GeSb2S2Te2 (space group R3m, No. 160), neutral Ge monovacancy (VGe), 28-atom cell, from the pure elements; rev-vdW-DF2; formation energy 1.52 eV
wurtzite GaN (space group P63mc, No. 186), (10-10) face, 5.6 Å film; PET-MAD-S 1.6+D3(BJ) (machine-learned potential); surface energy 1.92 J/m²
intermetallic Ti2TaAl3 (space group Pmmm, No. 47); EAM (force field) (remark: doubtful: it relaxed to a cell whose proportions differ from the given one's by over 8%); lowest optical phonon at the zone centre (negative if imaginary) -62.87 cm⁻¹
CaGe (calcium germanide), (001) thin film, about 8 Å thick, with Sc for the outermost Ca; r2SCAN meta-GGA; work function 3.90 eV
WS2 (tungsten sulfide), neutral W monovacancy (VW) in a sheet, 36-atom cell; HSE06 hybrid DFT; electron affinity 5.31 eV
SnSi3C4 (space group P-43m, No. 215); DFT-LDA; formation energy 0.10 eV per atom
hcp Al, (10-10) face, 9.8 Å film; revPBE+D3(BJ); surface energy 1.48 J/m²; vs experimental value: Al (Fm-3m): mean surface energy 0.98 J/m² (crystal-vapor)
SrMg3 (space group P63/mmc); PBE+D3(BJ) (remark: doubtful); density of states within about 0.4 eV of the Fermi level 0.681 states/eV per atom
HfZr3O8 (hafnium zirconium oxide) (space group I-42m, No. 121), Y at the Zr position (YZr) (site 2 of 2), 16.7% Y; LAK; calculated widest gap near the Fermi level 4.672 eV; calculated gap between filled and empty levels 0.000 eV
LaAl2Pb2 (space group P-3m1), neutral Al vacancy, 30-atom cell, from the pure elements; GGA-PBE; formation energy 0.25 eV
Sn2Si3Ge5 (space group C2); DFT-LDA (remark: doubtful: it includes the strain energy of another functional's geometry); formation energy 0.04 eV per atom
Bi2Sb2SeTe4S, two-dimensional structure; GGA-PBE (remark: doubtful); ionization energy 5.50 eV
GeSi3C3Sn (space group P3m1), (11-20) surface, 6.7 Å film; revPBE; ionization energy 4.35 eV
CaH4CdO4 (space group P2/m), sheet, 3 layers; PBE+D3(BJ); height between the outermost atoms 13.69 Å; mean spacing of the layers 4.721 Å
intermetallic Ba2Sn (space group Pnma, No. 62), (010) face, 11.4 Å film; GGA-PBE; surface energy 0.44 J/m²
Nb2WCrN2 (niobium tungsten chromium nitride) (space group P4mm, No. 99), neutral Nb antisite on the W site (NbW), 24-atom cell, from the pure elements; r2SCAN meta-GGA; formation energy -0.23 eV
LiAlF4 (lithium aluminum fluoride) (space group P-43m, No. 215), (110) face, 11.7 Å film; GGA-PBEsol; electron affinity 3.23 eV
Hg2SiO4 (space group Fddd), sheet, 1 layer; PBE+D3(BJ) (remark: doubtful); cleavage energy 0.70 J/m²
K2NaCl3 (potassium sodium chloride) (space group P-3m1, No. 164), Cs at the K position (CsK), 1 in 8; r2SCAN meta-GGA; calculated widest gap near the Fermi level 5.752 eV; calculated gap between filled and empty levels 5.752 eV
ilmenite ZnSnO3, (10-11) face, 8.9 Å film; MACE-MPA-0 (machine-learned potential); surface energy 1.52 J/m²
InAlAsSb (space group R3m, No. 160), (11-20) face, 4.3 Å film; GGA-PBEsol; calculated smallest direct gap 1.528 eV
In2Ga3N5 (indium gallium nitride) (space group R3m, No. 160), Sn at the In position (SnIn) (site 1 of 2), 25% Sn; GGA-PBEsol; lattice constant a 3.308 Å; lattice constant c 41.27 Å; mean distance from the doped site to its 4 nearest neighbours 2.139 Å; change in volume per atom 0.428 %
InAl2P2As (space group P3m1, No. 156); SevenNet-0 (machine-learned potential); elastic constant C44 26.93 GPa
Sc2InN3 (scandium indium nitride) (space group P-3m1, No. 164), (10-10) face, 5.6 Å film; r2SCAN meta-GGA; calculated band gap 0.63 eV
WMoSe3Te (space group P3m1, No. 156), Bi at the Mo position (BiMo), 1 in 4; rev-vdW-DF2; lattice constant a 3.402 Å; lattice constant c 13.55 Å; mean distance from the doped site to its 6 nearest neighbours 2.924 Å; change in volume per atom 4.269 %
InBP2 (space group R3m, No. 160), (11-20) face, 5.5 Å film; revPBE+D3(BJ) (remark: doubtful: the gap is so narrow that the bands may be crossed or inverted); calculated smallest direct gap 0.360 eV
intermetallic AgInCuSn (space group Pmn21, No. 31), (100) face, 4.1 Å film; GGA-PBEsol; surface energy 0.80 J/m²
Cd5S3Te2 (space group I-4m2, No. 119), (100) face, 8.8 Å film; GGA-PBE; surface energy 0.25 J/m²
NaLiI6O16 (space group P-4, No. 81); r2SCAN meta-GGA (remark: doubtful: the cell and its end members may not have kept one structure); energy of mixing from NaI3O8 and LiI3O8 in the P-4 structure 5.283 meV/atom
Al2In2BP5 (space group Cm, No. 8); SevenNet-0 (machine-learned potential); bulk modulus 82 GPa
Sn3Ge3N8 (space group R-3m, No. 166), Al at the Ge position (AlGe) (4-fold site), 1 in 6; DFT-LDA (remark: doubtful); net spin moment of the cell 0.000 μB; largest spin moment on one atom 0.000 μB
Hf3WAl2C2 (space group P3m1), Si substituting for C (next to 3 Hf and 3 W), 12.5% Si; r2SCAN meta-GGA; lattice constant a 3.242 Å; lattice constant c 14.10 Å; mean distance from the doped site to its 6 nearest neighbours 2.424 Å; change in volume per atom 3.559 %